DFT results

thermal ALD of Rh on Rh(111) using Rh(CH₂CHCH₂)₃ and O₂, doses: 10 Pa for 2 s then 100 Pa for 10 s, with 5 s purges; a mean-field microkinetic model on optB88-vdW//rev-vdW-DF2 (worse than guessing on published processes) (remark: this model missed its lab check; depends on steps whose barriers are unknown; the model has no sink for the precursor's carbon, so any that stays limits growth; no growth of Rh, with solid C favoured; that may be false, as this functional puts deposition too far uphill); net Rh deposition per ALD cycle at 100 °C: 0.00 atoms/nm²